| Formula | Case | Method | Remark | Result |
|---|---|---|---|---|
| bare a-Al₂O₃ surface | Cl atom (in Cl3Ti; bonded to Ti; Cl-Ti 2.17 Å) of reacted TiCl4 (split into Cl3Ti (on Al and O) and Cl (on Al)), adsorbed at a surface density of 0.90 × 10¹⁴ per cm² | HSE06 ΔSCF on r2SCAN+rVV10 geometries | not checked against measurements; one small patch, and a learned potential made the glass; other products may be lower | Cl 2p3/2 BE shift (reference: Cl attached to Ti in TiCl₄ vapor) -0.69 eV |
| Ru(0001) with one hcp-bound O atom per four top-layer Ru atoms (2×2 periodicity) | Cl atom (bonded to Ta, and to 2 Ru of the surface) of intact adsorbed TaCl5, adsorbed at a surface density of 0.99 × 10¹⁴ per cm² | RPBE ΔSCF on r2SCAN+rVV10 geometries | not checked against measurements | shift in chlorine 2p3/2 binding energy, referred to the vacuum level by adding the adsorbate-free surface's work function, from that of Ta-bonded Cl lying 2.27 Å from its heavy neighbor in TaCl₅ vapor -2.22 eV |
| Ir(111), with a quarter layer of O in fcc hollows (2×2) | Cl atom (in Cl2Si; bonded to Si) of reacted Si2Cl6 (split into Cl2Si (on Ir and O), Cl3OSi (with O from the slab, on Ir) and Cl (on Ir)), coverage 0.98 per nm² | RPBE ΔSCF on r2SCAN+rVV10 geometries | not checked against measurements; other products may be lower | Cl 2p3/2 core-electron binding energy shift (ΔCEBE) relative to Cl bound to Si in an isolated Si₂Cl₆ molecule once the adsorbate-free substrate's work function is added -2.07 eV |
| NiSi(010) (clean surface, Pnma indexing, b = shortest axis) | Cl atom (bonded to Mo, and to Ni of the surface) of intact adsorbed MoO2Cl2, adsorbed at a surface density of 0.89 × 10¹⁴ per cm² | RPBE ΔSCF on r2SCAN+rVV10 geometries | not checked against measurements; the thin slab distorts; the surface is metastable, as it has a lower form | Cl 2p3/2 core-electron binding energy shift (ΔCEBE) relative to Cl bound to Mo in an isolated MoO₂Cl₂ molecule once the adsorbate-free substrate's work function is added -3.23 eV |
| amorphous Si3N4 with 4.3 NH2 and 4.3 NH per nm² | Cl atom (bonded to Cl, and to N of the surface) of intact adsorbed Cl2, coverage 0.86 per nm² | PBEsol ΔSCF on r2SCAN+rVV10 geometries | not checked against measurements; one small patch, and a learned potential made the glass; the surface is metastable, as it has a lower form; less sure, as electrons probably drifted into a level that the hole pulls down | chemical shift ΔE_b of the chlorine 2p3/2 binding energy relative to chlorine bonded to chlorine in Cl₂ vapour -4.32 eV |
| clean Si(100)-p(2×2) surface with asymmetric dimers | Cl atom (in Cl2MoO; bonded to Mo; Cl-Mo 2.32 Å) of reacted MoOCl4 (split into Cl2MoO (on Si) and 2 × Cl (on Si)), adsorbed at a surface density of 0.85 × 10¹⁴ per cm² | r2SCAN ΔSCF on r2SCAN+rVV10 geometries | not checked against measurements; other products may be lower; less sure, as electrons probably drifted into a level that the hole pulls down | Cl 2p3/2 BE shift (reference: Cl attached to Mo in MoOCl₄ vapor) -1.52 eV; final-state component ΔE_final of the Cl 2p3/2 shift from Cl bonded to Mo in MoOCl₄ gas -1.91 eV |
| dried amorphous SiO₂ surface with strained, exposed Si and a free OH density of 1.4 nm⁻² | Cl atom (bonded to Mo; Cl-Mo 2.30 Å; one of 2 alike) of intact adsorbed MoOCl4, adsorbed at a surface density of 0.69 × 10¹⁴ per cm² | HSE06 ΔSCF on r2SCAN+rVV10 geometries | not checked against measurements; one small patch, and a learned potential made the glass; the surface is metastable, as it has a lower form; at best metastable, as a reacted form is lower; less sure, as electrons probably drifted into a level that the hole pulls down | Cl 2p3/2 BE shift (reference: Cl attached to Mo in MoOCl₄ vapor) -0.27 eV |
| F-covered AlN(0001) (3 F per 4 topmost Al) | Cl atom (in Cl3Si; bonded to Si; Cl-Si 2.04 Å) of reacted SiCl4 (split into Cl3Si (on F) and Cl (on Al)), adsorbed at a surface density of 1.00 × 10¹⁴ per cm² | r2SCAN ΔSCF on r2SCAN+rVV10 geometries | not checked against measurements; the slab has an unscreened polarization field; other products may be lower | Cl 2p3/2 BE shift (reference: Cl attached to Si in SiCl₄ vapor) 0.37 eV; initial-state component of the Cl 2p3/2 binding energy shift with respect to Cl bound to Si in gaseous SiCl₄ 1.60 eV; final-state component ΔE_final of the Cl 2p3/2 shift from Cl bonded to Si in SiCl₄ gas -1.23 eV |
| amorphous InGaZnO4 with 6.9 OH per nm² | Cl atom (in Cl3HOTa; bonded to Ta) of the adsorbed product of the step O-TaCl4* + H2O → O-TaCl3(OH)* + HCl (earlier: TaCl5 binds at O-H and loses Cl as HCl), coverage 0.86 per nm² | r2SCAN ΔSCF on r2SCAN+rVV10 geometries | not checked against measurements; one small patch, and a learned potential made the glass; the surface is metastable, as it has a lower form; the product may have lower forms | Cl 2p3/2 XPS chemical shift from gas-phase TaCl₅ (reference averaged over its chemically distinct Cl atoms bonded to Ta) -1.92 eV; initial-state part of the Cl 2p3/2 shift (relative to Cl bonded to Ta in gaseous TaCl5, the mean over its unlike such atoms) -1.20 eV; final-state (screening) part of the Cl 2p3/2 shift (relative to Cl bonded to Ta in gaseous TaCl5, the mean over its unlike such atoms) -0.72 eV |
| hydroxylated wurtzite ZnO(0001), with 5.6 bridging OH per nm² | Cl atom (in AlCl2; bonded to Al, and to Zn of the surface) of the adsorbed product of the step O-H* + AlCl3 → O-AlCl2* + HCl, coverage 0.92 per nm² | r2SCAN ΔSCF on r2SCAN+rVV10 geometries | not checked against measurements; the slab has an unscreened polarization field; the product may have lower forms | Cl 2p3/2 BE shift (reference: Cl attached to Al in AlCl₃ vapor) -3.74 eV; initial-state component of the Cl 2p3/2 binding energy shift with respect to Cl bound to Al in gaseous AlCl₃ -2.05 eV; final-state component ΔE_final of the Cl 2p3/2 shift from Cl bonded to Al in AlCl₃ gas -1.69 eV |
| bare RuAl (110) substrate | Cl atom (bonded to W) of intact adsorbed WCl5, adsorbed at a surface density of 1.00 × 10¹⁴ per cm² | PBEsol ΔSCF on r2SCAN+rVV10 geometries | not checked against measurements; at best metastable, as a reacted form is lower; a charge-transfer final state, so the main line may lie higher | Cl 2p3/2 core-electron binding energy shift (ΔCEBE) relative to Cl bound to H in an isolated HCl molecule once the adsorbate-free substrate's work function is added -5.06 eV |
| bare NiAl (110) substrate | Cl atom (bonded to B) of intact adsorbed BCl3, adsorbed at a surface density of 1.08 × 10¹⁴ per cm² | RPBE ΔSCF on r2SCAN+rVV10 geometries | not checked against measurements | Cl 2p3/2 core-electron binding energy shift (ΔCEBE) relative to Cl bound to B in an isolated BCl₃ molecule once the adsorbate-free substrate's work function is added -3.32 eV |
| hydroxylated monoclinic HfO2(001), with 7.6 bridging OH per nm² | Cl atom (in Cl3Hf; bonded to Hf; one of 2 alike) of the adsorbed product of the step O-H* + HfCl4 → O-HfCl3* + HCl, coverage 0.95 per nm² | r2SCAN ΔSCF on r2SCAN+rVV10 geometries | not checked against measurements; the product may have lower forms | Cl 2p3/2 BE shift (reference: Cl attached to Hf in HfCl₄ vapor) -2.78 eV; initial-state component of the Cl 2p3/2 binding energy shift with respect to Cl bound to Hf in gaseous HfCl₄ -1.77 eV; final-state component ΔE_final of the Cl 2p3/2 shift from Cl bonded to Hf in HfCl₄ gas -1.01 eV |
| pristine cobalt (0001) substrate | Cl atom (bonded to 3 Co of the surface; one of 2 alike) of reacted SiCl4 (split into Cl2Si (on Co) and 2 × Cl (on Co)), adsorbed at a surface density of 1.19 × 10¹⁴ per cm² | RPBE ΔSCF on r2SCAN+rVV10 geometries | not checked against measurements; other products may be lower | Cl 2p3/2 core-electron binding energy shift (ΔCEBE) relative to Cl bound to Si in an isolated SiCl₄ molecule once the adsorbate-free substrate's work function is added -3.15 eV |
| pristine copper (111) substrate | Cl atom (bonded to As; one of 2 alike) of intact adsorbed AsCl3, adsorbed at a surface density of 1.14 × 10¹⁴ per cm² | r2SCAN ΔSCF on r2SCAN+rVV10 geometries | not checked against measurements; at best metastable, as a reacted form is lower | Cl 2p3/2 core-electron binding energy shift (ΔCEBE) relative to Cl bound to As in an isolated AsCl₃ molecule once the adsorbate-free substrate's work function is added -2.88 eV; initial-state component of the Cl 2p3/2 binding energy shift with respect to Cl bound to As in gaseous AsCl₃, vacuum-referenced by adding the adsorbate-free surface's work function -0.04 eV; final-state term of ΔBE(Cl 2p3/2) vs. Cl bonded to As in gas-phase AsCl₃, after adding the work function Φ of the adsorbate-free surface -2.84 eV |
| pristine molybdenum (110) substrate | Cl atom (in Cl4Mo; bonded to Mo, and to 3 Mo of the surface; one of 2 alike) of the adsorbed product of the step MoCl5 → MoCl4* + Cl*, adsorbed at a surface density of 0.89 × 10¹⁴ per cm² | RPBE ΔSCF on r2SCAN+rVV10 geometries | not checked against measurements; the product may have lower forms | Cl 2p3/2 core-electron binding energy shift (ΔCEBE) relative to Cl bound to H in an isolated HCl molecule once the adsorbate-free substrate's work function is added -3.48 eV |